We ran r²SCAN on Al3 Ge1 La2 in P-6m2, hexagonal and found that its resistivity–mean free path product along the worst axis is 26.7 ×10⁻¹⁶ Ω m².
When MgPt6Ge in P4/mmm is calculated with r²SCAN, the resistivity–mean free path product along the worst axis is 11.5 ×10⁻¹⁶ Ω m².
When Fe5 Ge2 in C2/m, monoclinic is calculated with r²SCAN, the resistivity–mean free path product along the worst axis is 13.8 ×10⁻¹⁶ Ω m² and the transport spin polarisation is 58 %.
We ran r²SCAN on As4 Co1 Rh3 in Pm, monoclinic and found that its resistivity–mean free path product along the worst axis is 50.2 ×10⁻¹⁶ Ω m² and its transport spin polarisation is 18 %.
When Nb3 Si3 V2 in P6_3/mcm, hexagonal is calculated with r²SCAN, the resistivity–mean free path product along the worst axis is 29.7 ×10⁻¹⁶ Ω m².
We ran r²SCAN on Ge1 Mn1 Ni1 in P-62m, hexagonal and found that its resistivity–mean free path product along the worst axis is 17.5 ×10⁻¹⁶ Ω m² and its transport spin polarisation is 26 %.
We ran r²SCAN on Ni1 Pt1 Y2 in Pmc2_1, orthorhombic and found that its resistivity–mean free path product along the worst axis is 24.2 ×10⁻¹⁶ Ω m².
When C1 Fe1 Ga1 Mo1 in P-3m1, trigonal is calculated with r²SCAN, the resistivity–mean free path product along the worst axis is 83.4 ×10⁻¹⁶ Ω m².
We ran r²SCAN on La4In3Ga in P4/mmm and found that its resistivity–mean free path product along the worst axis is 51.4 ×10⁻¹⁶ Ω m².
When Al1 Pt8 in I4/mmm, tetragonal is calculated with r²SCAN, the resistivity–mean free path product along the worst axis is 7.18 ×10⁻¹⁶ Ω m².
We ran r²SCAN on Al8 Ca3 Pt3 in C2/m, monoclinic and found that its resistivity–mean free path product along the worst axis is 54.2 ×10⁻¹⁶ Ω m².
We ran r²SCAN on YScMn2Si2 in P4mm and found that its resistivity–mean free path product along the worst axis is 46.1 ×10⁻¹⁶ Ω m².
We ran r²SCAN on N3 Sc2 Ta1 in Pnma, orthorhombic and found that its resistivity–mean free path product along the worst axis is 19.8 ×10⁻¹⁶ Ω m².
We ran r²SCAN on CeBePuN3 in P21/m and found that its resistivity–mean free path product along the worst axis is 105 ×10⁻¹⁶ Ω m² and its transport spin polarisation is 73 %.
We ran r²SCAN on Ag1 Au4 Ga3 Y2 in P-4m2, tetragonal and found that its resistivity–mean free path product along the worst axis is 18.5 ×10⁻¹⁶ Ω m².
We ran r²SCAN on Al7 Au2 Y3 in R-3m, rhombohedral and found that its resistivity–mean free path product along the worst axis is 27.1 ×10⁻¹⁶ Ω m².
When Bi3 Sc4 Se1 in Cmmm, orthorhombic is calculated with r2SCAN+rVV10, the resistivity–mean free path product along the worst axis is 26.6 ×10⁻¹⁶ Ω m².
When Cu1 Rh1 Sr1 in C2/m, monoclinic is calculated with r²SCAN, the resistivity–mean free path product along the worst axis is 59.3 ×10⁻¹⁶ Ω m² and the transport spin polarisation is -2 %.
When Zr2Ti3Ir in R-3m is calculated with r²SCAN, the resistivity–mean free path product along the worst axis is 15.4 ×10⁻¹⁶ Ω m².
We ran r²SCAN on Pd3Cu4Au in P4/mmm and found that its resistivity–mean free path product along the worst axis is 14.4 ×10⁻¹⁶ Ω m².
When As1 Ni1 O1 Si1 in P4/nmm, tetragonal is calculated with r²SCAN, the resistivity–mean free path product along the worst axis is 36.4 ×10⁻¹⁶ Ω m².
When Ag4 Br2 Cl5 in P-1, triclinic is calculated with r2SCAN+rVV10, the resistivity–mean free path product along the worst axis is 202 ×10⁻¹⁶ Ω m².
We ran r²SCAN on hcp Tc and found that its resistivity–mean free path product along the worst axis is 5.68 ×10⁻¹⁶ Ω m².
When Ba3 Ir1 Sr1 in Cc, monoclinic is calculated with r2SCAN+rVV10, the resistivity–mean free path product along the worst axis is 85.9 ×10⁻¹⁶ Ω m² and the transport spin polarisation is -3 %.